## YFeCrSi2 in I-4m2
PET-OMat-S (machine-learned potential) results
elastic stiffness constant C44: 79.94 GPa
Poisson's ratio ν_H in the Hill approximation: 0.266
longitudinal sound speed in the polycrystalline material: 6.269 km/s
shear sound speed (polycrystalline): 3.539 km/s
Θ_D (elastic): 467.8 K

## Au2Sn3 in P63/mmc
PET-MAD-S 1.6 (machine-learned potential) results
elastic stiffness constant C44: 13.45 GPa
Poisson's ratio ν_H in the Hill approximation: 0.404
longitudinal sound speed in the polycrystalline material: 3.140 km/s
shear sound speed (polycrystalline): 1.259 km/s
Θ_D (elastic): 146.6 K

## ZrCoCu2 in Fmmm
EAM (force field) results
remark: doubtful: it relaxed to a cell whose proportions differ from the given one's by over 8%
elastic stiffness constant C44: 55.50 GPa
Poisson's ratio ν_H in the Hill approximation: 0.412
longitudinal sound speed in the polycrystalline material: 4.426 km/s
shear sound speed (polycrystalline): 1.709 km/s
Θ_D (elastic): 242.1 K

## PdGaO2 in R-3m
SevenNet-0 (machine-learned potential) results
elastic stiffness constant C44: 39.35 GPa
Poisson's ratio ν_H in the Hill approximation: 0.338
longitudinal sound speed in the polycrystalline material: 5.849 km/s
shear sound speed (polycrystalline): 2.894 km/s
Θ_D (elastic): 426.0 K

## YGe2TaO8 in I-4m2
SevenNet-l3i5 (machine-learned potential) results
elastic stiffness constant C44: 69.59 GPa
Poisson's ratio ν_H in the Hill approximation: 0.315

## W3Mo2Si10 in I4/mmm
PET-MAD-S 1.6 (machine-learned potential) results
elastic stiffness constant C44: 186.7 GPa
Poisson's ratio ν_H in the Hill approximation: 0.154

## Mg2Zr2Zn in I4/mmm
PET-OMat-S (machine-learned potential) results
elastic stiffness constant C44: 53.90 GPa
Poisson's ratio ν_H in the Hill approximation: 0.312
longitudinal sound speed in the polycrystalline material: 4.611 km/s
shear sound speed (polycrystalline): 2.408 km/s
Θ_D (elastic): 291.3 K

## AgGa2AsSe2 in I-4m2
MACE-MPA-0 (machine-learned potential) results
elastic stiffness constant C44: 21.22 GPa
Poisson's ratio ν_H in the Hill approximation: 0.346
longitudinal sound speed in the polycrystalline material: 3.773 km/s
shear sound speed (polycrystalline): 1.832 km/s
Θ_D (elastic): 208.9 K

## Pd4Au3Al in I4/mmm
PET-OMat-S (machine-learned potential) results
elastic stiffness constant C44: 67.77 GPa
Poisson's ratio ν_H in the Hill approximation: 0.386
longitudinal sound speed in the polycrystalline material: 3.849 km/s
shear sound speed (polycrystalline): 1.660 km/s
Θ_D (elastic): 221.3 K

## Ca2Au6Sb in P-3m1
SevenNet-l3i5 (machine-learned potential) results
elastic stiffness constant C44: 19.52 GPa
Poisson's ratio ν_H in the Hill approximation: 0.430
longitudinal sound speed in the polycrystalline material: 2.769 km/s
shear sound speed (polycrystalline): 0.971 km/s
Θ_D (elastic): 116.2 K

## VIr3In2 in P4/mmm
SevenNet-0 (machine-learned potential) results
elastic stiffness constant C44: 58.59 GPa
Poisson's ratio ν_H in the Hill approximation: 0.439
longitudinal sound speed in the polycrystalline material: 3.865 km/s
shear sound speed (polycrystalline): 1.276 km/s
Θ_D (elastic): 170.0 K

## Ta7Mo in I4/mmm
SevenNet-0 (machine-learned potential) results
elastic stiffness constant C44: 13.81 GPa
Poisson's ratio ν_H in the Hill approximation: 0.458
longitudinal sound speed in the polycrystalline material: 3.805 km/s
shear sound speed (polycrystalline): 1.064 km/s
Θ_D (elastic): 138.1 K

## Pd2AuZn3 in P4/mmm
PET-OMat-S (machine-learned potential) results
elastic stiffness constant C44: 51.68 GPa
Poisson's ratio ν_H in the Hill approximation: 0.381

## Zr3In2Ga in P4/mmm
PET-OMAD-S (machine-learned potential) results
elastic stiffness constant C44: 78.76 GPa
Poisson's ratio ν_H in the Hill approximation: 0.296
longitudinal sound speed in the polycrystalline material: 4.591 km/s
shear sound speed (polycrystalline): 2.472 km/s
Θ_D (elastic): 301.9 K

## gamma′-GaSe
r2SCAN+D3(BJ) results
elastic stiffness constant C44: 9.45 GPa
Poisson's ratio ν_H in the Hill approximation: 0.241

## Cs2TiClBr5 in I4mm
PET-OMat-S+D3(BJ) (machine-learned potential) results
elastic stiffness constant C44: 8.15 GPa
Poisson's ratio ν_H in the Hill approximation: 0.282
longitudinal sound speed in the polycrystalline material: 2.243 km/s
shear sound speed (polycrystalline): 1.235 km/s
Θ_D (elastic): 127.0 K

## PdNiCu2 in R-3m
SevenNet-l3i5 (machine-learned potential) results
elastic stiffness constant C44: 47.14 GPa
Poisson's ratio ν_H in the Hill approximation: 0.367
longitudinal sound speed in the polycrystalline material: 5.146 km/s
shear sound speed (polycrystalline): 2.356 km/s
Θ_D (elastic): 339.3 K

## MnTe4 in P4/mcc
GGA-PBEsol results
remark: not the ground state
elastic stiffness constant C44: -9.27 GPa
highest zone-center phonon frequency of the computed cell: 164.4 cm^-1
largest single-site spin moment (m_max): 3.025 Bohr magnetons

## In2AlPSb2 in I-4m2
PET-OMat-S (machine-learned potential) results
elastic stiffness constant C44: 31.06 GPa
Poisson's ratio ν_H in the Hill approximation: 0.283
Vickers hardness H_V from an empirical formula: 3.673 GPa
longitudinal sound speed in the polycrystalline material: 4.109 km/s
shear sound speed (polycrystalline): 2.260 km/s
Θ_D (elastic): 239.1 K

## Ba6Sr8Ca in R-3
PET-OMAD-S (machine-learned potential) results
elastic stiffness constant C44: 3.60 GPa
Poisson's ratio ν_H in the Hill approximation: 0.297
longitudinal sound speed in the polycrystalline material: 2.244 km/s
shear sound speed (polycrystalline): 1.205 km/s
Θ_D (elastic): 105.5 K

## Mn2FeB2 in P4/mbm
r²SCAN results
remark: doubtful
elastic stiffness constant C44: 208.0 GPa
Poisson's ratio ν_H in the Hill approximation: 0.204
longitudinal sound speed in the polycrystalline material: 7.989 km/s
shear sound speed (polycrystalline): 4.872 km/s
Θ_D (elastic): 772.3 K

## Y3Pd2 in P4/mbm
MEAM (force field) results
elastic stiffness constant C44: 80.48 GPa
Poisson's ratio ν_H in the Hill approximation: 0.265
longitudinal sound speed in the polycrystalline material: 4.936 km/s
shear sound speed (polycrystalline): 2.793 km/s
Θ_D (elastic): 323.8 K

## Co5Pd in P-3m1
EAM (force field) results
elastic stiffness constant C44: 58.32 GPa
Poisson's ratio ν_H in the Hill approximation: 0.352

## LaAuSi in P-6m2
PET-OMat-S (machine-learned potential) results
elastic stiffness constant C44: 36.36 GPa
Poisson's ratio ν_H in the Hill approximation: 0.302
longitudinal sound speed in the polycrystalline material: 3.968 km/s
shear sound speed (polycrystalline): 2.112 km/s
Θ_D (elastic): 245.3 K